Computed values

Within r2SCAN, Ga4Cu2Hf3 (Cm, no. 8) is found to have an average volume per atom of 16.2 Å3/atom.
C9H18N4O2 (P-1) was studied in r2SCAN+rVV10, where its average volume per atom equals 7.7 Å3/atom.
Within r2SCAN, ordered Rb0.25K0.25Na0.5Li3SiO4 (I4/m, no. 87) is found to have an average volume per atom of 10.5 Å3/atom.
Within r2SCAN+rVV10, Er2NdTl3S6 (C2/m, no. 12) is found to have an average volume per atom of 26.0 Å3/atom.
Within r2SCAN+rVV10, CsBiSnS3 (P21/m) is found to have an average volume per atom of 32.0 Å3/atom.
Within r2SCAN, Ga4Pt2Zr3 (C2/m, no. 12) is found to have an average volume per atom of 17.4 Å3/atom.
SrZr(PO4)2 (C2/m) was studied in r2SCAN, where its average volume per atom equals 14.0 Å3/atom.
Pt8La3Ge (R3m, no. 160) was studied in r2SCAN, where its average volume per atom equals 19.9 Å3/atom.
LaYCl6 (R-3) was studied in r2SCAN+rVV10, where its average volume per atom equals 29.3 Å3/atom.
Sc2Ir5B2P (P4/mbm) was studied in r2SCAN, where its average volume per atom equals 13.1 Å3/atom.
Within r2SCAN+rVV10, RbCuZrTe3 (P21/m) is found to have an average volume per atom of 31.4 Å3/atom.
Within r2SCAN, TiLi2S3 (C2/m, no. 12) is found to have an average volume per atom of 16.4 Å3/atom.